Calculated properties

Crystal, Symmetry, System, Functional, Remark, Surface energy [J/m2]
Ga3Bi (10-10), "P63/mmc, #194", 5.7 Å thick layer, PBEsol+D3(BJ), doubtful: it includes the strain energy of another functional's geometry, 0.80
Ta5Cu4Ge4 (101), "I4/m, #87", 3.4 Å thick layer, r²SCAN, -, 2.25
Pd8AuIn2 (001), "Immm, #71", 18.0 Å thick layer, r2SCAN+SOC, doubtful: it includes the strain energy of another functional's geometry, 1.51
Ca2RuZn6, P-3m1, "(0001) surface, 11.6 Å film", r2SCAN+SOC, -, 0.86
WRhPt (100), "Imm2, #44", 5.5 Å thick layer, HSE, doubtful: it includes the strain energy of another functional's geometry, 2.64
RhCoP (100), "P4/nmm, #129", 8.8 Å thick layer, HSE, doubtful: it includes the strain energy of another functional's geometry, 2.24
V8W (101), "I4/mmm, #139", 5.7 Å thick layer, r2SCAN+D3(BJ), -, 3.49
CaSn2Te3 (11-20), "P-3m1, #164", 8.9 Å thick layer, r2SCAN+SOC, doubtful: it includes the strain energy of another functional's geometry, 0.32
Sc2BiSbO8 (010), "Cmmm, #65", 10.4 Å thick layer, LAK, doubtful: it includes the strain energy of another functional's geometry, 0.86
HfMnIr2, Fm-3m, "(110) surface, 6.7 Å film", GGA-PBEsol, -, 2.20
MgBeSe2, Cm, "(010) surface, 9.6 Å film", DFT-LDA, doubtful: it includes the strain energy of another functional's geometry, 0.54
CdSnGe2O6 (001), "C2/c, #15", 10.5 Å thick layer, GGA-PBEsol, -, 0.50